{"formula": "O-vacancy defect near the interface of an amorphous Al2O3 film on amorphous InGaZnO4", "case": "distance to interface 1 = 4.3 Å, in a-Al2O3, Al coordination number 4, EF − E_VBM(a-InGaZnO4) = 0, μ from the O2 molecule", "xc": "HSE06 hybrid DFT", "remark": "one site in one model; not checked against measurements", "defect formation energy in charge state +1 [eV]": 2.77, "defect formation energy in charge state 0 [eV]": 6.77}
{"formula": "amorphous HfO2 with 6.7 OH/nm²", "case": "HfCl4 adsorbed on a full inhibitor layer of pyrrole (bound by pyrrole + OH* → C4H4N* + H2O; 3.3 per nm²), less one molecule per cell,, cell footprint 1.19 nm², gas pressure set to 10 Pa", "xc": "transition-state theory on ωB97M-V//r²SCAN+rVV10", "remark": "not checked against measurements; one patch of a glass that a learned potential made; with estimated vibrations", "log10 θeq of the intact molecule at 250 °C, neglecting reactions": 0.0}
{"formula": "free pair of neutral fluorine and lead atoms", "case": "lowest state found, φ defined by V(r) = (Z_1Z_2e²/4πε_0r)φ(r)", "xc": "scalar-relativistic r²SCAN", "remark": "not checked against measurements; lacks spin-orbit coupling, which matters here", "screening function at an interatomic distance of 0.9 Å": 0.0121, "screening function at an interatomic distance of 1 Å": 0.00843, "screening function at an interatomic distance of 1.1 Å": 0.00576, "screening function at an interatomic distance of 1.2 Å": 0.00369, "screening function at an interatomic distance of 1.3 Å": 0.00219, "screening function at an interatomic distance of 1.4 Å": 0.00114}
{"formula": "gallium mononitride", "case": "Ge on the N site (GeN), charge +2, spin 3/2, about C3v symmetry, nucleus: N with 4 Ga at 1.90 to 1.97 Å, 3.2 Å from the atom with the most spin, mean of 3 alike", "xc": "PBEsol on HSE06 geometries", "isotropic part of the nitrogen-14 hyperfine tensor [MHz]": 3.08, "¹⁴N dipolar HFCC A_dip (A∥ = A_iso + 2A_dip) [MHz]": 1.55, "¹⁴N nuclear quadrupole coupling constant [MHz]": 0.53, "net unpaired spin inside the atomic Voronoi polyhedron [electrons]": 0.090}
{"formula": "freestanding Hf0.5Zr0.5O2 membrane with (001) faces and 8 cation layers, derived from the polar oIII polymorph (Pca2_1)", "case": "c as the polar axis, Hf layers alternating with Zr layers, 26 Å² surface cell with 1 H⁺ bound to the negative side and 1 OH⁻ to the positive side", "xc": "r²SCAN+rVV10", "remark": "not checked against measurements", "average nearest-neighbour bond length in cation plane 7 starting from the polarisation's positive face [Å]": 2.140, "average nearest-neighbour bond length in cation plane 8 starting from the polarisation's positive face [Å]": 2.100}
{"formula": "bare Si(100), with buckled dimers (p(2×2))", "case": "surface Si atom (bonded to 3 Si, and to Cl of the adsorbate; 0.3 Å below the adsorbate-free surface's top heavy atom) beside reacted SiMe2Cl2 (split into C2H6ClSi (on Si) and Cl (on Si)), coverage 0.85 per nm²", "xc": "r²SCAN ΔSCF on r²SCAN+rVV10 geometries", "remark": "its lab check passed, but had no case like this; other products may be lower", "BE(Si 2p3/2) relative to E_vac of the surface prior to adsorption (single-line experimental calibration) [eV]": 105.11, "Si 2p3/2 BE shift from the substrate signal [eV]": 0.86, "initial-state contribution to the Si 2p3/2 core-level shift relative to the substrate peak [eV]": 0.65, "final-state contribution to the Si 2p3/2 core-level shift relative to the substrate peak [eV]": 0.21}
{"formula": "a-InGaZnO4", "case": "O atom (bonded to 2 In and 1 Ga; 3.40 Å from the defect) at an O vacancy holding one H (charge +1; as H on metal; the missing O was bonded to 3 In and 1 Zn; nearest metals Zn at 1.8 Å, In at 2.1 Å, In at 2.4 Å, In at 2.5 Å and Ga at 3.6 Å)", "xc": "LAK on r²SCAN geometries", "remark": "such values missed their lab check; a learned potential made the glass", "oxygen-17 quadrupolar coupling C_Q [MHz]": 4.77}
{"formula": "monoclinic HfO2(010) between TiN(001) electrodes", "case": "interstitial F (2.0 Å into the monoclinic HfO2(010) from the electrode's outer plane; nearest its centre are F at 0.0 Å, Hf at 2.1 Å and Ti at 2.2 Å) in a stack", "xc": "PBEsol on r²SCAN geometries", "remark": "atoms' shifts narrowly missed their lab check; one small model of the interface; the stack has a lower, rebuilt form; includes a wider rearrangement of the stack; atoms move off their sites", "defect-induced initial-state Ti 2p core-level shift for one atom 3.3 Å from the defect center [eV]": 0.05, "defect-induced initial-state O 1s core-level shift for one atom 3.4 Å from the defect center [eV]": 0.11, "defect-induced initial-state O 1s core-level shift for one atom 3.6 Å from the defect center [eV]": 0.71, "defect-induced initial-state Ti 2p core-level shift for one atom 3.6 Å from the defect center [eV]": -0.03}
{"formula": "CH3N(C)CH2CH2N(C)CH3* → CH3N(C)CH2CH2N(C)CH2* + H* on Al/Co-terminated CoAl(110)", "xc": "RPBE//rev-vdW-DF2", "activation energy from the adsorbed reactant [eV]": 1.51}
{"formula": "Pb5Sc6", "sg": "Ibam, No. 72", "case": "after r2SCAN structural relaxation, unit cell with c < a < b", "xc": "GGA-PBEsol", "G/A (ballistic) across (111) [×10¹⁵ S/m²]": 0.183}
{"formula": "Gd–Ga co-doped polar o-phase ZrO2 (Pca2_1) with Gd on 6.25% and Ga on 6.25% of cation sites, compensated by vacancies on 3.12% of O sites", "case": "at zero stress, single quasirandom Zr28Gd2Ga2O62 supercell without domain walls, tensor axes: 1 long axis, 3 along P (P = 0 in fluorite)", "xc": "r²SCAN+rVV10", "remark": "not checked against measurements; uncertain, as one strain is very soft; functionals disagree widely", "piezoelectric coefficient d33 [pm/V]": 2.4}
{"formula": "gas-phase ion-pair formation e⁻ + OH → O⁻ + H⁺ + e⁻", "xc": "ωB97M-V//ωB97X-D3(BJ)", "remark": "not checked against measurements", "thermochemical threshold Eth(0 K) [eV]": 16.37}
{"formula": "cubic aluminum monophosphide", "case": "O on the P site (OP), 1E20 defects/cm3 of charge +1, O relaxes away from the ideal site, phonon scattering by carriers not included", "xc": "HSE06 (partly with r²SCAN force constants) + T-matrix and Boltzmann transport", "remark": "the same calculation in r2SCAN missed its lab check on dopants that give free carriers; the defect's scattering is probably a little low", "decrease in the lattice contribution to the thermal conductivity at room temperature [%]": 52, "300 K thermal resistivity rise due to defects [m K/kW]": 10}
{"formula": "Si vacancy on Si-terminated fluorite CoSi2(311)", "case": "most stable bulk-truncated termination", "xc": "r2SCAN meta-GGA", "remark": "not checked against measurements; this ideal face wouldn't be stable in equilibrium", "300 °C effective formation energy referred to the bulk crystal at stoichiometry [eV]": 0.42}
{"formula": "free pair of neutral palladium and iodine atoms", "case": "lowest-energy electronic solution found, vs. two non-interacting atoms", "xc": "scalar-relativistic r²SCAN", "remark": "not checked against measurements", "interaction energy ΔE_int at 0.35 Å [eV]": 9094.4, "interaction energy ΔE_int at 0.4 Å [eV]": 6300.7, "interaction energy ΔE_int at 0.45 Å [eV]": 4566.5, "interaction energy ΔE_int at 0.5 Å [eV]": 3396.1, "interaction energy ΔE_int at 0.6 Å [eV]": 1930.3, "interaction energy ΔE_int at 0.7 Å [eV]": 1115.1}
{"formula": "amorphous In-Ga-Zn oxide (In:Ga:Zn = 1:3:2)", "case": "O atom (neighbours Ga at 1.81 Å (which has 3 O), In at 2.07 Å (5 O), In at 2.17 Å (6 O); 2.75 Å from the defect) at an O vacancy (charge +1; the missing O was bonded to 2 Ga and 1 Zn; nearest metals Ga at 1.7 Å, Ga at 1.8 Å, Zn at 2.0 Å, Ga at 2.7 Å and Zn at 3.4 Å)", "xc": "LAK on r²SCAN geometries", "remark": "a learned potential made the glass; this form is never the stable one in HSE06", "integrated s spin density within the atom's PAW sphere [electrons]": 0.004, "p component of the local spin magnetization in the PAW sphere [electrons]": 0.044}
{"formula": "amorphous In-Ga-Zn oxide (In:Ga:Zn = 1:4:1)", "case": "O atom (bonded to 1 In and 2 Ga at 1.81 to 2.15 Å), defect-free, quenched sample 1", "xc": "LAK on r²SCAN geometries", "remark": "such values missed their lab check; a learned potential made the glass", "oxygen-17 quadrupolar coupling C_Q [MHz]": 4.67}
{"formula": "Cu2O", "sg": "Pn-3m", "case": "N on O's site, charge -1, atom: Cu with 1 N at 1.81 Å and 1 O at 1.87 Å, 1.8 Å from the defect", "xc": "r2SCAN meta-GGA", "ground-state q_Bader(Cu) [e]": 0.47, "Δq_Bader(Cu) relative to the pristine bulk [e]": -0.08}
{"formula": "absorbed moisture (a single H2O, molecular or as two -OH groups) in amorphous indium-gallium-zinc oxide with a metal atom ratio of 1:2:1", "case": "at a site beside a void where it rests at charge 0 as two hydroxyls, with O bonded to Ga at 1.92 Å, Ga at 2.03 Å, and O bonded to Ga at 1.92 Å, Ga at 2.03 Å", "xc": "DD-PBE0", "remark": "a learned potential made the glass; not checked against measurements, and a related check on crystals missed; one site in one model; includes a lasting rearrangement of the glass", "E_2OH − E_molecule [eV]": -0.40}
{"formula": "SiO2(101) (α-cristobalite, single SiOH: 4.9 nm⁻²)", "case": "O atom (in Cl3H2HfO3Si; bonded to H and Si; accepting an H bond from O, donating an H bond to O; one of 2 alike) of the adsorbed product of the step Si-O-H* + HfCl4 → Si-O-HfCl3* + HCl (earlier: SiCl4 binds at O-H and loses Cl as HCl, then H2O replaces the grafted group's Cl with OH, releasing HCl (three times)), adsorbed at an areal density of 0.61/nm²", "xc": "r²SCAN ΔSCF on r²SCAN+rVV10 geometries", "remark": "its lab check passed, but had no case like this; the product may have lower forms", "BE(O 1s) relative to E_vac of the surface prior to adsorption (single-line experimental calibration) [eV]": 537.95, "O 1s BE shift from the substrate signal [eV]": -0.03, "initial-state contribution to the O 1s core-level shift relative to the substrate peak [eV]": -0.35, "final-state contribution to the O 1s core-level shift relative to the substrate peak [eV]": 0.32}
{"formula": "gas-phase dissociative ionization e⁻ + ReO2(NMe2) → ReO2⁺ + NMe2 + 2 e⁻", "xc": "r²SCAN-D4//ωB97X-D3(BJ)", "remark": "not checked against measurements; a ground state's spin is unsure", "thermochemical threshold Eth(0 K) [eV]": 13.52}
{"formula": "Nb2N", "sg": "P-31m", "case": "Ni on Nb's site", "xc": "r2SCAN meta-GGA", "q_Bader(Ni) [e]": -0.02, "local magnetic moment on Ni [μB]": 0.0, "trace of the relaxation volume tensor [Å3]": -3.4, "shortest Ni-N interatomic distance [Å]": 1.98}
{"formula": "(Gd, Nb) co-doped monoclinic ZrO2 (P21/c) with 12.5% Gd and 12.5% Nb on the cation sites", "case": "zero external stress, random alloy modelled by one Zr24Gd4Nb4O64 SQS", "xc": "HSE06 hybrid DFT", "remark": "not checked against measurements", "orientationally averaged ε∞": 4.58}
{"formula": "amorphous indium gallium zinc oxide with an atomic ratio of In:Ga:Zn = 2:3:1", "case": "O atom (bonded to 2 Ga and 1 Zn at 1.83 to 2.06 Å), defect-free, melt-quenched sample 1", "xc": "r2SCAN meta-GGA", "remark": "such values missed their lab check; a learned potential made the glass", "oxygen-17 quadrupolar coupling C_Q [MHz]": 5.54, "asymmetry parameter of the nuclear quadrupole interaction": 0.53}